{"compound": "Ga6P5As", "space_group": "P3m1, #156", "system": "-1% biaxial strain parallel to (0001)", "method": "HSE06@PBE", "calculated E_gap [eV]": 1.78}
{"compound": "Cd2Zn3O5", "space_group": "I-4m2, #119", "method": "DFT (PBEsol)", "unit-cell parameter a [Å]": 3.342, "cell parameter along the c axis [Å]": 24.10, "density [g/cm³]": 6.181, "average nearest-neighbor distance [Å]": 2.043}
{"compound": "Fe7Pt8Ni", "space_group": "Cmmm", "method": "MACE-MPA-0 (machine-learned potential)", "remark": "without LO-TO splitting", "highest-frequency Γ mode without LO–TO splitting [cm^-1]": 241}
{"compound": "orthorhombic PtSi", "space_group": "Pnma, #62", "system": "(001) plane strained biaxially by +2%, remaining dimensions unchanged", "method": "DFT (PBE)", "DOS within ~0.2 eV of EF [states/eV per atom]": 0.251, "E_strained − E_unstrained [meV per atom]": 13.51, "average in-plane stress (tensile positive) [GPa]": 6.677}
{"compound": "In4Al2B2Sb3As5", "space_group": "Amm2, #38", "method": "DFT (r2SCAN)", "volume [Å³/atom]": 25.1}
{"compound": "CdZnSe2", "space_group": "P-4m2", "method": "r2SCAN+rVV10", "directionally averaged hole effective mass (harmonic mean) [m_0]": 0.248}
{"compound": "NiAs-type CrSb", "system": "15 GPa", "lab value": "CrSb (B8_1 (NiAs type), P63/mmc) at ambient pressure: ordered moment = 2.7 μB (for Cr, given as 2S, below Neel point, neutron diffraction)", "method": "DFT (r2SCAN)", "DOS within ~0.2 eV of EF [states/eV per atom]": 0.416, "degree of spin polarisation around EF [%]": 37.11, "largest local magnetic moment (spin contribution) [Bohr magnetons]": 2.918}
{"compound": "Ga2TeS", "space_group": "Fmmm, #69", "method": "DFT (PBEsol)", "volume [Å³/atom]": 23.7}
{"compound": "GeSi4", "space_group": "R3m, #160", "system": "(0001) plane strained biaxially by +1.5%, remaining dimensions unchanged", "method": "GFN1-xTB (tight binding)", "me* [m_0]": 0.36}
{"compound": "CoWP", "space_group": "Pnma, #62", "system": "12 GPa", "method": "PET-MAD-S 1.6 (machine-learned potential)", "volume [Å³/atom]": 11.5}
{"compound": "PbZn5S3Se3", "space_group": "Cm, #8", "method": "DFT (r2SCAN)", "directionally averaged hole effective mass (harmonic mean) [m_0]": 0.665}
{"compound": "CdCr3Mn4O12", "space_group": "R-3", "method": "DFT (r2SCAN)", "net magnetization [μB per atom]": 1.20}
{"compound": "SrCaPb2S6", "space_group": "I-42m, #121", "method": "revTPSS", "remark": "doubtful: it includes the strain energy of another functional's geometry", "formation energy [eV/atom]": -0.86}
{"compound": "Y5Sb3", "space_group": "P63/mcm, #193", "system": "uniaxial [1-100] strain of +2%, laterally clamped", "method": "DFT (PBEsol)", "DOS within ~0.4 eV of EF [states/eV per atom]": 0.778, "E_strained − E_unstrained [meV per atom]": 4.390, "stress along the uniaxial loading direction (positive for tension) [GPa]": 2.602}
{"compound": "MnFePtPd9", "space_group": "P3m1, #156", "method": "MACE-MPA-0 (machine-learned potential)", "modulus of rigidity (Hill average) [GPa]": 62.69, "Young's modulus (Voigt–Reuss–Hill average) [GPa]": 166.4, "c11 [GPa]": 266.1, "c12 [GPa]": 119.2, "c13 [GPa]": 99.37, "c33 [GPa]": 278.7}
{"compound": "NbMo", "space_group": "Cmmm", "lab value": "Nb0.5Mo0.5 (alloy, bcc, Im-3m): Debye temperature = 380 K (calorimetric)", "method": "DFT (PBE)", "polycrystalline transverse sound velocity [km s⁻¹]": 2.813, "Debye characteristic temperature from elastic data [K]": 367.4}